First-principles data

1. cubic O3Tm2: r²SCAN K0 166 GPa [experimental value: bulk modulus = 129.37 GPa (Mn2O3 type, polycrystal, 293 K, isothermal, 96% dense, resonance)]
2. Cl7Cs2KPb2 (space group I4/mmm): r²SCAN+rVV10 shifted to the HSE06 gap refractive index perpendicular to the c axis at 589 nm 1.91, c-axis refractive index at 589 nm 1.88
3. BaCu2Sn2 (space group P4/nmm): r²SCAN optical absorption per unit volume of a small spherical particle in water between 400 and 700 nm 22 μm²/μm³, optical absorption per unit volume of a small spherical particle in water between 700 and 1350 nm 7.0 μm²/μm³
4. Fe4Ti3V (space group P4/mmm): r²SCAN ΔEf -0.18 eV atom⁻¹
5. AlS (space group P63/mmc): r²SCAN+SOC valence-band spin splitting Δv 0.00 meV, spin-splitting coefficient αVB 0.00 eV Å, CB spin splitting 0.00 meV, conduction-band spin-splitting coefficient α 0.00 eV Å
6. CuScZn11 (space group C2/m): r²SCAN CIELAB lightness 82, redness (a*) 2, CIE 1976 b* coordinate -3, CIELAB chroma C* 4
7. Ir7Sn6Zr4 (space group Im-3m): r²SCAN N(EF) with SOC 0.34 per eV per atom
8. N4P2Zn (space group R-3): r²SCAN computed band-gap energy 4.98 eV